Computed values

Calculations on low quartz (silicon dioxide) (+3% isotropic strain within the (11-20) plane) with LDA yield a strain energy per atom of 6.778 meV per atom and an avg. in-plane stress (+ = tension) of 2.997 GPa.

As measured, SnS2 (P-3m1) has a band gap of 2.22 eV (single crystal, n-type, grown by chlorine vapor transport). Calculations on 2H-SnS2 (P-3m1) with r2SCAN+D3(BJ) yield a computed band-gap energy of 1.76 eV.

With GGA-PBEsol, we obtain for Sn5Si6 (C2/c, no. 15) (external pressure of 8 GPa) a maximum first-shell bond length around tin of 3.221 Å and a volume change of -9.469 %.

With GGA-PBEsol, we obtain for InAl5P2As4 (Pmm2) a unit-cell parameter a of 4.008 Å, a unit-cell parameter b of 4.017 Å, a unit-cell parameter c of 17.03 Å, a D_calc of 3.702 g/cm^3 and a mean NN distance of 2.437 Å.